{"formula": "sodium iodide (110) surface", "sg": "Fm-3m", "case": "11.3-Å-thick slab", "measured": "bulk NaI (Fm-3m): band gap = 5.8 eV", "xc": "HSE06", "calculated bandgap [eV]": 4.2}
{"formula": "Bi2Sb4Te5Se4", "case": "sheet", "xc": "PBE", "calculated bandgap [eV]": 0.6}
{"formula": "CsBaI3 (010) surface", "sg": "Pnma", "case": "7.9-Å-thick slab", "xc": "PBEsol", "calculated bandgap [eV]": 3.5}
{"formula": "InGa5N6", "sg": "R3", "xc": "r2SCAN", "calculated bandgap [eV]": 1.7}